Simulation summary

Crystal	Space group	System	Method	Site-projected net spin of p character (PAW sphere) [electrons]
monoclinic hafnium oxide	-	Si–Si defect pair (Si_{Hf}–Si_{Hf}), charge +1, spin 1/2, about C1 symmetry, nucleus: O with 3 Hf at 2.07 to 2.17 Å and 1 O at 2.13 Å, 2.13 Å from the atom with the most spin	HSE06	0.382
α-Al2O3	R-3c	Cd on Al's site, charge +1, spin 1, about C3 symmetry, nucleus: O with 4 Al at 1.85 to 2.00 Å, 3.81 Å from the atom with the most spin, mean of 3 alike	HSE06	0.028